Calculated properties

| crystal | case | method | remark | result |
|---|---|---|---|---|
| P-doped silica glass (PSG, atomic P/Si = 1/8, Si32P4O74 supercell) | reaction P-O + NH3 → P-NH2 + H-O of one molecule with one P-O bond, at one 1.58 Å bond picked for a low transition state, with the attacked P bonded to 4 O, and the leaving O to 2 P at an angle of 132° to the bond | transition-state theory on r²SCAN+rVV10 | not checked against measurements; the glass is a bond-switching model; other bonds change too; includes the molecule's move from another atom, where it may react more easily; rough, as the saddle's unstable mode wasn't resolved; no tunnelling or back reaction | base-10 logarithm of the ZPE-inclusive rate prefactor in s⁻¹ at 25 °C 13.5; common logarithm of the rate constant in s⁻¹ at T = 400 °C, given a molecule neighboring the bond -1.9; base-10 logarithm of the ZPE-inclusive rate prefactor in s⁻¹ at 400 °C 13.3; common logarithm of the rate constant in s⁻¹ at T = 900 °C, given a molecule neighboring the bond 4.5; base-10 logarithm of the ZPE-inclusive rate prefactor in s⁻¹ at 900 °C 13.2 |
| SiBCN (amorphous, 8 at% H, model formula Si28B24N54C8H10) | reaction B-C + H2O → B-OH + H-C of one molecule with one B-C bond, at one 1.61 Å bond picked as typical, with the attacked B bonded to 2 N and 1 C, and the leaving C to 1 B and 3 Si at angles of 102°, 110° and 132° to the bond | transition-state theory on r²SCAN+rVV10 | not checked against measurements; the glass is a bond-switching model; other bonds change too; a higher saddle may lie on the way; no tunnelling or back reaction | base-10 logarithm of the ZPE-inclusive rate prefactor in s⁻¹ at 25 °C 12.8; base-10 logarithm of the ZPE-inclusive rate prefactor in s⁻¹ at 400 °C 11.9; base-10 logarithm of the ZPE-inclusive rate prefactor in s⁻¹ at 900 °C 11.5 |
| porous carbon-doped oxide (SiCOH) with a methyl-to-silicon ratio of 2:3 (Si27C18O45H54 supercell) | reaction Si-O + HF → Si-F + H-O of one molecule with one Si-O bond, at one 1.63 Å bond picked as typical, with the attacked Si bonded to 3 O and 1 C, and the leaving O to 2 Si at an angle of 133° to the bond | transition-state theory on r²SCAN+rVV10 | not checked against measurements; the glass is a bond-switching model; no tunnelling or back reaction | base-10 logarithm of the ZPE-inclusive rate prefactor in s⁻¹ at 25 °C 13.1; common logarithm of the rate constant in s⁻¹ at T = 400 °C, given a molecule neighboring the bond 2.4; log10(r/s⁻¹) for the per-bond rate r at 400 °C and an equilibrium gas pressure of 1 bar -1.3; base-10 logarithm of the ZPE-inclusive rate prefactor in s⁻¹ at 400 °C 12.5; common logarithm of the rate constant in s⁻¹ at T = 900 °C, given a molecule neighboring the bond 6.5; log10(r/s⁻¹) for the per-bond rate r at 900 °C and an equilibrium gas pressure of 1 bar 1.7 |
| hydrogenated amorphous silicon carbonitride (a-SiCN:H, 39 at.% H, Si36N22C28H54 cell) | reaction Si-C + H2O → Si-OH + H-C of one molecule with one Si-C bond, at one 1.92 Å bond picked for a low transition state, with the attacked Si bonded to 2 N and 2 C, and the leaving C to 1 H and 3 Si at angles of 93°, 102° and 146° to the bond | transition-state theory on r²SCAN+rVV10 | not checked against measurements; the glass is a bond-switching model; no tunnelling or back reaction | base-10 logarithm of the ZPE-inclusive rate prefactor in s⁻¹ at 900 °C 10.4 |
| OSG (SiCOH) with one methyl group per Si atom (modeled as Si22C22O33H66) | reaction Si-CH3 + NH3 → Si-NH2 + CH4 of one molecule with one Si-CH3 bond, at one 1.85 Å bond picked as typical, with the attacked Si bonded to 3 O and 1 C, and the leaving C to 3 H and 1 Si at angles of 110°, 111° and 112° to the bond | transition-state theory on r²SCAN+rVV10 | not checked against measurements; the glass is a bond-switching model; no tunnelling or back reaction | base-10 logarithm of the ZPE-inclusive rate prefactor in s⁻¹ at 900 °C 13.6 |
| amorphous phase of Si2N2O | reaction Si-N + H2 → Si-H + H-N of one molecule with one Si-N bond, at one 1.88 Å bond picked for a low transition state and for a low product, with the attacked Si bonded to 4 N, and the leaving N to 3 Si at angles of 89° and 156° to the bond | transition-state theory on r²SCAN+rVV10 | not checked against measurements; a learned potential made the glass; no tunnelling or back reaction | base-10 logarithm of the ZPE-inclusive rate prefactor in s⁻¹ at 900 °C 12.7 |
| organosilicate glass (SiCOH) with 25% of the bridging O atoms replaced by CH2 (Si32C16O48H32 supercell) | reaction Si-C + HCl → Si-Cl + H-C of one molecule with one Si-C bond, at one 1.84 Å bond picked as typical, with the attacked Si bonded to 3 O and 1 C, and the leaving C to 2 H and 2 Si at angles of 105°, 106° and 132° to the bond | transition-state theory on r²SCAN+rVV10 | not checked against measurements; the glass is a bond-switching model; no tunnelling or back reaction | base-10 logarithm of the ZPE-inclusive rate prefactor in s⁻¹ at 25 °C 10.7; common logarithm of the rate constant in s⁻¹ at T = 400 °C, given a molecule neighboring the bond -3.9; log10(r/s⁻¹) for the per-bond rate r at 400 °C and an equilibrium gas pressure of 1 bar -7.7; base-10 logarithm of the ZPE-inclusive rate prefactor in s⁻¹ at 400 °C 11.2; common logarithm of the rate constant in s⁻¹ at T = 900 °C, given a molecule neighboring the bond 2.6; log10(r/s⁻¹) for the per-bond rate r at 900 °C and an equilibrium gas pressure of 1 bar -1.9 |
| densified glassy SiO2 | reaction Si-O + HF → Si-F + H-O of one molecule with one Si-O bond, at one 1.63 Å bond picked as typical, with the attacked Si bonded to 4 O, and the leaving O to 2 Si at an angle of 131° to the bond | transition-state theory on r²SCAN+rVV10 | not checked against measurements; the glass is a bond-switching model; the highest of 2 saddles; no tunnelling or back reaction | base-10 logarithm of the ZPE-inclusive rate prefactor in s⁻¹ at 900 °C 12.6 |
| borophosphosilicate glass (BPSG) with 3 B and 2 P atoms per 14 Si atoms (Si28B6P4O75 cell) | reaction P-O + HF → P-F + H-O of one molecule with one P-O bond, at one 1.56 Å bond picked as typical, with the attacked P bonded to 4 O, and the leaving O to 1 P and 1 Si at an angle of 134° to the bond | transition-state theory on r²SCAN+rVV10 | not checked against measurements; the glass is a bond-switching model; the highest of 2 saddles; the H passes by way of another atom; a higher saddle may lie on the way; no tunnelling or back reaction | base-10 logarithm of the ZPE-inclusive rate prefactor in s⁻¹ at 900 °C 12.3 |
| SiOCN (amorphous, 11 at% H, model formula Si40O40N18C10H14) | reaction Si-O + H2 → Si-H + H-O of one molecule with one Si-O bond, at one 1.63 Å bond picked as typical, with the attacked Si bonded to 2 O, 1 N and 1 C, and the leaving O to 2 Si at an angle of 126° to the bond | transition-state theory on r²SCAN+rVV10 | not checked against measurements; the glass is a bond-switching model; the attacked bond doesn't fully break; no tunnelling or back reaction | base-10 logarithm of the ZPE-inclusive rate prefactor in s⁻¹ at 900 °C 10.7 |
| amorphous fluorinated silicon oxide (SiOF) with 7 at.% fluorine (simulation cell Si36F8O68) | reaction Si-F + HBr → Si-Br + HF of one molecule with one Si-F bond, at one 1.59 Å bond picked for a low transition state, with the attacked Si bonded to 1 F and 3 O, and the leaving F to 1 Si | transition-state theory on r²SCAN+rVV10 | not checked against measurements; the glass is a bond-switching model; no tunnelling or back reaction | base-10 logarithm of the ZPE-inclusive rate prefactor in s⁻¹ at 900 °C 11.8 |
| amorphous silicon oxycarbide with 9% C and no H (modelled as Si42C10O64) | reaction Si-O + HCl → Si-Cl + H-O of one molecule with one Si-O bond, at one 1.68 Å bond picked for a low product, with the attacked Si bonded to 3 O and 1 C, and the leaving O to 2 Si at an angle of 125° to the bond | transition-state theory on r²SCAN+rVV10 | not checked against measurements; the glass is a bond-switching model; no tunnelling or back reaction | base-10 logarithm of the ZPE-inclusive rate prefactor in s⁻¹ at 900 °C 11.7 |
| amorphous phase of Si3N4 | reaction Si-N + NH3 → Si-NH2 + H-N of one molecule with one Si-N bond, at one 1.74 Å bond picked as typical, with the attacked Si bonded to 4 N, and the leaving N to 3 Si at angles of 109° and 130° to the bond | transition-state theory on r²SCAN+rVV10 | not checked against measurements; a learned potential made the glass; other bonds change too; includes the molecule's move from another atom, where it may react more easily; the attacked bond doesn't fully break; a higher saddle may lie on the way; no tunnelling or back reaction | base-10 logarithm of the ZPE-inclusive rate prefactor in s⁻¹ at 25 °C 15.1; common logarithm of the rate constant in s⁻¹ at T = 400 °C, given a molecule neighboring the bond 3.9; base-10 logarithm of the ZPE-inclusive rate prefactor in s⁻¹ at 400 °C 14.1; common logarithm of the rate constant in s⁻¹ at T = 900 °C, given a molecule neighboring the bond 8.0; base-10 logarithm of the ZPE-inclusive rate prefactor in s⁻¹ at 900 °C 13.9 |
| hydrogenated amorphous silicon nitride (SiN:H) with 20% H (modelled as Si44N62H26) | reaction Si-N + NH3 → Si-NH2 + H-N of one molecule with one Si-N bond, at one 1.71 Å bond picked as typical, with the attacked Si bonded to 4 N, and the leaving N to 3 Si at angles of 111° and 131° to the bond | transition-state theory on r²SCAN+rVV10 | not checked against measurements; the glass is a bond-switching model; the attacked bond doesn't fully break; no tunnelling or back reaction | base-10 logarithm of the ZPE-inclusive rate prefactor in s⁻¹ at 900 °C 13.1 |
| amorphous SiO2 (OH/Si = 1/6, modeled as Si36O75H6) | reaction Si-O + H2O → Si-OH + H-O of one molecule with one Si-O bond, at one 1.62 Å bond picked for a low product, with the attacked Si bonded to 4 O, and the leaving O to 2 Si at an angle of 152° to the bond | transition-state theory on r²SCAN+rVV10 | not checked against measurements; the glass is a bond-switching model; no tunnelling or back reaction | base-10 logarithm of the ZPE-inclusive rate prefactor in s⁻¹ at 900 °C 11.8 |
| amorphous sp²-bonded BN | reaction B-N + H2 → B-H + H-N of one molecule with one B-N bond, at one 1.48 Å bond picked for a low transition state, with the attacked B bonded to 3 N, and the leaving N to 3 B at angles of 102° and 143° to the bond | transition-state theory on r²SCAN+rVV10 | not checked against measurements; the glass is a bond-switching model; the highest of 3 saddles; the H passes by way of another atom; no tunnelling or back reaction | base-10 logarithm of the ZPE-inclusive rate prefactor in s⁻¹ at 25 °C 9.6; common logarithm of the rate constant in s⁻¹ at T = 400 °C, given a molecule neighboring the bond 7.0; log10(r/s⁻¹) for the per-bond rate r at 400 °C and an equilibrium gas pressure of 1 bar 4.4; base-10 logarithm of the ZPE-inclusive rate prefactor in s⁻¹ at 400 °C 9.8; common logarithm of the rate constant in s⁻¹ at T = 900 °C, given a molecule neighboring the bond 8.1; log10(r/s⁻¹) for the per-bond rate r at 900 °C and an equilibrium gas pressure of 1 bar 5.3 |
| Si52N56H16 model of Si-rich a-SiN:H with 13% hydrogen content | reaction Si-N + H2O → Si-OH + H-N of one molecule with one Si-N bond, at one 1.75 Å bond picked for a low transition state, with the attacked Si bonded to 3 N and 1 Si, and the leaving N to 1 H and 2 Si at angles of 109° and 123° to the bond | transition-state theory on r²SCAN+rVV10 | not checked against measurements; the glass is a bond-switching model; the attacked bond doesn't fully break; no tunnelling or back reaction | base-10 logarithm of the ZPE-inclusive rate prefactor in s⁻¹ at 25 °C 12.2; common logarithm of the rate constant in s⁻¹ at T = 400 °C, given a molecule neighboring the bond 7.2; log10(r/s⁻¹) for the per-bond rate r at 400 °C and an equilibrium gas pressure of 1 bar 4.9; base-10 logarithm of the ZPE-inclusive rate prefactor in s⁻¹ at 400 °C 11.3; common logarithm of the rate constant in s⁻¹ at T = 900 °C, given a molecule neighboring the bond 8.7; log10(r/s⁻¹) for the per-bond rate r at 900 °C and an equilibrium gas pressure of 1 bar 5.0 |
| hydrogenated amorphous silicon-carbon alloy (a-SiC:H) with 42 at.% H (model composition Si40C44H60) | reaction Si-Si + NH3 → Si-NH2 + H-Si of one molecule with one Si-Si bond, at one 2.21 Å bond picked as typical, with the attacked Si bonded to 1 H, 2 C and 1 Si, and the leaving Si to 3 C and 1 Si at angles of 88°, 100° and 115° to the bond | transition-state theory on r²SCAN+rVV10 | not checked against measurements; the glass is a bond-switching model; other bonds change too; the attacked bond doesn't fully break; no tunnelling or back reaction | base-10 logarithm of the ZPE-inclusive rate prefactor in s⁻¹ at 900 °C 11.8 |
| amorphous HfSiO4 | reaction Si-O + H2 → Si-H + H-O of one molecule with one Si-O bond, at one 1.62 Å bond picked as typical, with the attacked Si bonded to 4 O, and the leaving O to 2 Si at an angle of 133° to the bond | transition-state theory on r²SCAN+rVV10 | not checked against measurements; a learned potential made the glass; no tunnelling or back reaction | base-10 logarithm of the ZPE-inclusive rate prefactor in s⁻¹ at 25 °C 10.6; base-10 logarithm of the ZPE-inclusive rate prefactor in s⁻¹ at 400 °C 10.6; base-10 logarithm of the ZPE-inclusive rate prefactor in s⁻¹ at 900 °C 10.4 |
| amorphous Si30B8O72 (borosilicate glass, 4 B : 15 Si) | reaction Si-O + HF → Si-F + H-O of one molecule with one Si-O bond, at one 1.61 Å bond picked as typical, with the attacked Si bonded to 4 O, and the leaving O to 2 Si at an angle of 148° to the bond | transition-state theory on r²SCAN+rVV10 | not checked against measurements; the glass is a bond-switching model; no tunnelling or back reaction | base-10 logarithm of the ZPE-inclusive rate prefactor in s⁻¹ at 900 °C 11.7 |